When clausthalite (PbSe) is calculated with r²SCAN+rVV10, the calculated E_g^dir is 0.56 eV. As measured, PbSe (Fm-3m) has a smallest direct gap of 0.29 eV (rocksalt, 300 K, direct).
When GaAl3Sb3As (#31) is calculated with HSE06 with spin-orbit coupling, the calculated electronic band gap is 1.2 eV.
We ran r²SCAN+U on a neutral vacant oxygen site in Ti22Ta2O49 (#6) (O-rich limit) and found that its defect formation energy is 0.9 eV.
We ran the study of a defect (r²SCAN+rVV10, against HSE06's band edges) on Pd on Ag's site in AgMgCdAlS4 (I-4) and found that its energy of formation of the defect with the Fermi energy at the gap centre, in the growth limit that favours it is 1.31 eV.
When CsAgZrTe2S (#11) is calculated with r²SCAN+rVV10, the density ρ is 5.64 g/cm³, the E_hull (compound itself excluded from the hull) is -23 meV atom⁻¹ and the cohesion energy is 4.18 eV/atom.
We ran DFT (r2SCAN) on SrLaAlO4 (#107) and found that its vertical energy gap from the conduction band edge to the next band up is 1.73 eV, its smallest energy separation to the next band among states near the valence band maximum is 0.16 eV, its m_h* along the lightest direction is 1.41 m₀, its maximum eigenvalue of the hole effective-mass tensor is 2.33 m₀, its splitting between the spin-up and spin-down valence band maxima is 0.00 eV and its energy separation to the next band at the valence band maximum is 0.72 eV.
We ran DFT (r2SCAN) on Al23GeB8N32 (#1) and found that its net spin moment is 0.0 μB/atom.
When Rb12Zn17SnS24 (#5) is calculated with DFT (r2SCAN), the net spin moment is 0.0 μB/atom.
When Ca3Au2Se2 (#164) is calculated with DFT (r2SCAN), the density ρ is 6.12 g/cm³, the E_hull (compound itself excluded from the hull) is 154 meV atom⁻¹ and the cohesion energy is 4.09 eV/atom.
When Tm2Pt (#62) is calculated with DFT (r2SCAN), the formation energy from the elements is -1.1 eV/atom.
We ran hybrid DFT (HSE06) on Ba3Hf2O6(O2) (#12) and found that its cell volume per atom is 15 A^3/atom.
We ran r²SCAN+rVV10 on Sr4Bi2O (I4/mmm) and found that its formation energy from the elements is -1.7 eV/atom.
When Ti5C4O2(0001) surface (#166) is calculated with DFT (r2SCAN), the work function φ is 6.0 eV.
We ran DFT (r2SCAN) on PbZn16Hf15O48 (#146) and found that its compression modulus is 181 GPa.
We ran DFT (PBEsol) on YPd6Sn (#225) and found that its cell volume per atom is 16 A^3/atom.
We ran r²SCAN with independent particles and HSE06's gap, at long wavelengths on perovskite ScVO3 (gap: HSE06, wavelength: 589, thickness: 500) and found that its independent-particle refractive index in the long-wavelength limit is 2.46 and its Δn(ω→0) in the IPA is 0.602.
When Mn16O48AtCl15 (#6) is calculated with HSE06+D3, the density ρ is 2.78 g/cm³.
We ran r²SCAN+rVV10 on Y5Te4Se4 (#10) and found that its shear modulus is 12 GPa and its elastic modulus (E) is 32 GPa.
When Sc3Ti5SbO16 (#12) is calculated with DFT (r2SCAN), the net spin moment is 0.0 μB/atom.
We ran DFT (r2SCAN) on LiNiAl2 (#225) and found that its formation energy from the elements is -0.5 eV/atom.
We ran RPBE on Sr8Ru15Sb16(001) surface (#115) (slab: large) and found that its hydrogen adsorption energy calculated with the RPBE functional is 0.06 eV, its CH3 adsorption energy (RPBE) is 1.28 eV and its ΔE(*H) − ΔE(*CH3) (GGA-RPBE) is -1.22 eV.
We ran hybrid DFT (HSE06) on KAgPaAsSe2 (Cmcm) and found that its calculated electronic band gap is 1.4 eV.
We ran DFT (r2SCAN) on GaReO5 (#19) and found that its formation energy from the elements is -1.7 eV/atom.
When the (11-23) surface of Ni2TaSi (P63/mmc) (no spin) is calculated with DFT (PBEsol), the surface energy γ is 2.8 J m-2.
When SnBiSbTe (R3m) is calculated with r²SCAN+rVV10, the shear modulus is 23 GPa and the elastic modulus (E) is 58 GPa.
We ran r²SCAN+U+rVV10 on La3CuO6 (#10) and found that its compression modulus is 134 GPa.
When the (201) surface of Mo9Zn7Al20 (C2/m) is calculated with DFT (r2SCAN), the surface energy γ is 1.9 J m-2.
When CaBe3O4 (#40) is calculated with DFT (r2SCAN), the cell volume per atom is 10 A^3/atom.
When CsLu2Zr2N5 (R-3m) is calculated with DFT (r2SCAN), the compression modulus is 148 GPa.
When V3Ni9Cu4(001) surface (#11) (slab: large) is calculated with RPBE, the hydrogen adsorption energy calculated with the RPBE functional is -0.26 eV, the sulfur adsorption energy calculated with the RPBE functional is -0.99 eV and the ΔE_H* − ΔE_S* (RPBE) is 0.73 eV.
When AgSbO3 (#51) is calculated with DFT (r2SCAN), the formation energy from the elements is -1.1 eV/atom.
When CuTiS2 (#160) (ISPIN = 1) is calculated with DFT (r2SCAN), the cell volume per atom is 16 A^3/atom.